Computed values

tetragonal SrScAs(1 0 0) surface (space group P4/nmm, No. 129), 14.9 Å thin film
functional: HSE06 hybrid DFT
remark: doubtful: it includes the strain energy of another functional's geometry
surface energy: 0.78 J/m2

ZrNi2Si2 (space group I4/mmm), (100) surface, 7.5 Å film
functional: r2SCAN meta-GGA
surface energy: 2.43 J/m2

tetragonal TiPt2Cu(1 0 0) surface (space group I4/mmm, No. 139), 7.8 Å thin film
functional: MACE-MPA-0 (machine-learned potential)
surface energy: 2.03 J/m2

orthorhombic CrCo2(0 1 0) surface (space group Cmcm, No. 63), 12.8 Å thin film
functional: MEAM (force field)
surface energy: 1.94 J/m2

TiRuSi (space group Pnma), (010) surface, 7.9 Å film
functional: PET-OMat-S (machine-learned potential)
surface energy: 2.39 J/m2

monoclinic HfTa2MoC4(0 1 0) surface (space group C2/m, No. 12), 4.7 Å thin film
functional: DFT (PBEsol)
surface energy: 3.55 J/m2

orthorhombic Ag2SiSeTe2(0 1 0) surface (space group Cmc2_1, No. 36), 11.1 Å thin film
functional: r2SCAN meta-GGA
surface energy: 0.19 J/m2

monoclinic Cu2GeO3(0 1 0) surface (space group Cc, No. 9), 15.9 Å thin film
functional: DFT (PBEsol)
surface energy: 0.60 J/m2

tetragonal SrZrPd2(1 1 0) surface (space group P4/mmm, No. 123), 4.8 Å thin film
functional: DFT (PBEsol)
surface energy: 0.93 J/m2

Sr2AuAl (space group R3m), (11-20) surface, 4.5 Å film
functional: PET-MAD-S 1.6 (machine-learned potential)
surface energy: 0.66 J/m2

monoclinic Ge2STe(1 0 0) surface (space group P2_1/m, No. 11), 5.8 Å thin film
functional: MACE-MPA-0 (machine-learned potential)
remark: doubtful: the cell's symmetry or starting geometry may have kept it from a lower structure
surface energy: 0.09 J/m2

InGa2Al2N5 (space group I4mm), (110) surface, 8.6 Å film
functional: r2SCAN+SOC
remark: doubtful: it includes the strain energy of another functional's geometry
surface energy: 0.79 J/m2

rhombohedral MgTiN2(10-10) surface (space group R-3m, No. 166), 3.5 Å thin film
functional: HSE06 hybrid DFT
remark: doubtful: it includes the strain energy of another functional's geometry
surface energy: 2.37 J/m2

monoclinic MgAgF4(0 0 1) surface (space group P2_1/c, No. 14), 10.8 Å thin film
functional: HSE12
remark: doubtful: it includes the strain energy of another functional's geometry
surface energy: 0.47 J/m2

orthorhombic Ca2HfO4(1 0 0) surface (space group Pbam, No. 55), 5.7 Å thin film
functional: DFT-LDA
remark: doubtful: it includes the strain energy of another functional's geometry
surface energy: 1.59 J/m2

monoclinic Ag2ZnIn2S5(0 1 0) surface (space group Cm, No. 8), 6.0 Å thin film
functional: DFT (PBEsol)
surface energy: 0.54 J/m2

tetragonal Cu2NiAsS4(1 0 0) surface (space group I-42m, No. 121), 7.8 Å thin film
functional: MACE-MPA-0 (machine-learned potential)
surface energy: 0.43 J/m2

orthorhombic RbKAuAs(1 1 0) surface (space group Ama2, No. 40), 9.7 Å thin film
functional: DFT (PBEsol)
surface energy: 0.48 J/m2

TiMoSn (space group I4/mmm), (110) surface, 4.4 Å film
functional: r2SCAN meta-GGA
surface energy: 1.64 J/m2

beta-PbO2(1 1 0) surface (space group P4_2/mnm, No. 136), 3.5 Å thin film
functional: DFT (PBEsol)
surface energy: 1.04 J/m2

ZnWO4 (space group P21/c), (010) surface, 9.3 Å film
functional: r2SCAN meta-GGA
surface energy: 0.19 J/m2

rhombohedral PdRhSe3(10-10) surface (space group R-3, No. 148), 7.3 Å thin film
functional: r2SCAN meta-GGA
surface energy: 0.73 J/m2

cubic TiMnRuAl(1 1 0) surface (space group F-43m, No. 216), 8.4 Å thin film
functional: rev-vdW-DF2
remark: doubtful: it includes the strain energy of another functional's geometry
surface energy: 2.43 J/m2

orthorhombic Sc2S2Te(0 1 0) surface (space group Immm, No. 71), 5.1 Å thin film
functional: r2SCAN+SOC
remark: doubtful: it includes the strain energy of another functional's geometry
surface energy: 0.36 J/m2